| Compound | Space group | Theory | Result |
|---|---|---|---|
| FeGeIrRu | F-43m | r2SCAN | lowest plasma frequency of any direction 4.14 eV; highest plasma frequency of any direction 4.14 eV; plasma frequency along a 4.14 eV; plasma frequency along b 4.14 eV; plasma frequency along c 4.14 eV; root-mean-square Fermi velocity 4.06 10⁵ m/s |
| Au6Cd12Hg2Pd5Rh2 | Cmmm | r2SCAN | lowest plasma frequency of any direction 5.78 eV; highest plasma frequency of any direction 6.30 eV; root-mean-square Fermi velocity 9.00 10⁵ m/s; resistivity times mean free path 12.7 10⁻¹⁶ Ω m²; resistivity times mean free path, along the best axis 10.8 10⁻¹⁶ Ω m²; resistivity times mean free path, along the worst axis 17.4 10⁻¹⁶ Ω m² |
| S8Se5Ta32 | C2/m | r²SCAN+rVV10 | lowest plasma frequency of any direction 1.70 eV; highest plasma frequency of any direction 2.93 eV; plasma frequency along a 1.71 eV; plasma frequency along b 2.93 eV; plasma frequency along c 1.98 eV; root-mean-square Fermi velocity 2.84 10⁵ m/s |
| N3ScTi5 | Pmn21 | r2SCAN | lowest plasma frequency of any direction 2.50 eV; highest plasma frequency of any direction 3.21 eV; plasma frequency along a 3.21 eV; plasma frequency along b 2.50 eV; plasma frequency along c 2.60 eV; root-mean-square Fermi velocity 2.93 10⁵ m/s |
| Ru3Th | Cmcm | r2SCAN | lowest plasma frequency of any direction 1.62 eV; highest plasma frequency of any direction 4.49 eV; plasma frequency along a 4.49 eV; plasma frequency along b 1.62 eV; plasma frequency along c 4.39 eV; root-mean-square Fermi velocity 3.66 10⁵ m/s |
| B6V5 | Cmmm | r2SCAN | lowest plasma frequency of any direction 4.00 eV; highest plasma frequency of any direction 4.24 eV; plasma frequency along a 4.00 eV; plasma frequency along b 4.10 eV; plasma frequency along c 4.24 eV; root-mean-square Fermi velocity 3.95 10⁵ m/s |
| HfN2Tm | R-3m | r2SCAN | lowest plasma frequency of any direction 6.42 eV; highest plasma frequency of any direction 6.78 eV; plasma frequency along a 6.42 eV; plasma frequency along b 6.42 eV; plasma frequency along c 6.78 eV; root-mean-square Fermi velocity 9.88 10⁵ m/s |